First-principles data

1. PbSi11 in No. 156, B substitutional on Si (site 5 of 11), substitution level 1/44: r2SCAN meta-GGA electronic DOS in a window of about ±0.4 eV centered on the Fermi energy 0.053 states/eV per atom
2. Bi3Se4 in R-3m, S substituting for Se (6-fold site), 6.25% S: PBE+D3(BJ) (remark: doubtful) electronic DOS in a window of about ±0.4 eV centered on the Fermi energy 0.336 states/eV per atom
3. Sn2SiGe3 in P3m1, Sb substituting for Sn (next to 3 Ge and 1 Si), 1 in 8: LAK electronic DOS in a window of about ±0.4 eV centered on the Fermi energy 0.191 states/eV per atom
4. FeNi in No. 187, neutral Fe-site vacancy, supercell size: 36 atoms: DFT (PBEsol) electronic DOS in a window of about ±0.4 eV centered on the Fermi energy 1.079 states/eV per atom, spin polarization around the Fermi energy -39.18 %, net spin magnetic moment per cell 54.2 Bohr magnetons, maximum spin magnetic moment on a single atom 2.539 Bohr magnetons
5. VS2 in P-3m1, Sb substituting for S, 12.5% Sb: PBE+D3(BJ) electronic DOS in a window of about ±0.4 eV centered on the Fermi energy 0.638 states/eV per atom, spin polarization around the Fermi energy 3.92 %, net spin magnetic moment per cell 1.418 Bohr magnetons, maximum spin magnetic moment on a single atom 0.700 Bohr magnetons
6. Ta3VZr4C4N4 in P3m1, W substituting for Ta, 1 in 6: DFT (PBEsol) electronic DOS in a window of about ±0.4 eV centered on the Fermi energy 0.608 states/eV per atom
7. NbTiB4 in No. 164, neutral B-site vacancy, supercell size: 54 atoms: r2SCAN meta-GGA electronic DOS in a window of about ±0.4 eV centered on the Fermi energy 0.215 states/eV per atom
8. Si4Ge3C in P-43m, N substituting for Ge, 1 in 12: DFT (PBEsol) electronic DOS in a window of about ±0.4 eV centered on the Fermi energy 0.163 states/eV per atom